Simulation summary

| formula | space group | theory | remark | net magnetic moment [μB per atom] |
|---|---|---|---|---|
| K3NaP2O6F2 | P-3m1 | r2SCAN+rVV10 | - | 0.0 |
| half-Heusler HoAuPb | - | r²SCAN | 4f moments left out | 0.0 |
| Ce2SbON | P42/mmc | r²SCAN | - | 0.0 |
| RbB2F7 | Imm2 | r2SCAN+rVV10 | - | 0.0 |
| NaMg4V3O12 | I-42d | r²SCAN | - | 0.0 |
| Lu2SnSe4 | Fd-3m | r2SCAN+rVV10 | - | 0.0 |
| Li2Zn2GeTe5 | C2 | r²SCAN | - | 0.0 |
| Hf2Au2GaAl | P-4m2 | HSE | - | 0.0 |
| Sb4Te3Se3 | Cm | rev-vdW-DF2 | - | 0.0 |
| LiNi2ZnB2 | Amm2 | r²SCAN | - | 0.0 |
| CaMgIn6 | Fm-3m | r²SCAN | - | 0.0 |
| CaPtGe | Pnma | GGA-PBEsol | - | 0.0 |
| LiFe2NbO6 | R3 | r2SCAN+U | - | 0.0 |
| TcRh2 | P-6m2 | GGA-PBEsol | - | 0.0 |
| CaMgAg6 | P4/mmm | r²SCAN | - | 0.0 |
| CaNiIn2 | Cmcm | r²SCAN | - | 0.0 |
| Rb3Cl2F3 | P4/mmm | r²SCAN | - | 0.0 |
| 2H-YCuO2 | P63/mmc | r2SCAN+rVV10 | - | 0.0 |
| Y2CoTe6 | Amm2 | r2SCAN+rVV10 | - | 0.0 |
| BaCdSb2 | I4/mmm | r²SCAN | - | 0.0 |
| SmOBr | R-3m | r2SCAN+rVV10 | 4f moments left out | 0.0 |
| Hf2Ta4Pd | I4/mmm | r²SCAN | - | 0.0 |
| Rb2BaBiH | P4/mmm | r²SCAN | - | 0.0 |
| As2SeS2 | P21 | r2SCAN+rVV10 | - | 0.0 |
| CrCoPt2 | P4/mmm | GGA-PBE | - | 0.3 |
| Cs2TiNiH6 | P4/mmm | r2SCAN+rVV10 | the magnetic order is undecided | 0.1 |
| SrCa2(O2)3 | I4/mmm | r²SCAN | - | 0.0 |
| La5ScTl2 | P4/mmm | r²SCAN | - | 0.0 |
| K2CaGe2Te2O12 | R-3 | HSE06+D3 | - | 0.0 |
| Rb2Te7 | P4/m | r2SCAN+rVV10 | - | 0.0 |
| AgOsO3 | Fd-3m | r²SCAN | - | 0.0 |
| Ti4RhPd | Cmmm | r²SCAN | - | 0.0 |